Simulation summary

| compound | space group | system | theory | result |
|---|---|---|---|---|
| NaLiMnBr2Cl2 | #6 | - | MACE-MPA-0 (machine-learned potential) | shear modulus (Hill average) 9.43 GPa; Young's modulus (Hill average) 24.21 GPa; highest zone-centre vibration of the computed cell 304.6 cm⁻¹; energy of mixing from Li2MnBr2Cl2 and Na2MnBr2Cl2 in the Pmm2 structure -0.671 meV/atom; Poisson's ratio (Hill average) 0.283; longitudinal speed of sound in a polycrystal 3.237 km/s |
| Rb2PdP2(100) surface | #63 | 13.0 Å thick film | r2SCAN meta-GGA | surface energy 0.37 J/m² |
| Hf5Pt3 | #193 | - | r2SCAN meta-GGA | density of states within about 0.4 eV of the Fermi level 0.768 states/eV per atom |
| HfSi2 | - | (0001) film, about 11 Å thick | vdW-DF-cx | density of states within about 0.2 eV of the Fermi level 0.392 states/eV per atom |